## Ga2SbAs in Cm
hybrid DFT (HSE06) results
remark: doubtful: it includes the strain energy of another functional's geometry
mixing enthalpy with respect to P63mc GaAs and P63mc GaSb: 33.73 meV/atom